First-principles data

formula; symmetry; case; method; remark; result
Rh; Fm-3m; randomly placed S atoms on Rh sites, 12.0 per 100 lattice sites; PBEsol; "many defects may have changed form on relaxing; not fully relaxed"; "root-mean-square displacement of the atoms from their lattice sites 0.29 Å; largest principal strain against the perfect crystal at equal volume (in any cell, uncertain by up to 2 points) 0.7 %"
reaction Ru(cymene)(tmm)* → Ru(cyclo[C(CH(CH3)2)CHCHC(CH2)CHCH])(tmm)* + H* on Ru(0001) precovered with 7.5 CO per nm²; -; 1.59 nm² cell, cymene: p-cymene, tmm: trimethylenemethane; rev-vdW-DF2; "this method missed its lab check on clean surfaces' barriers; any barrier to entering the layer is left out"; energy of the transition state relative to the gas-phase reactant -1.33 eV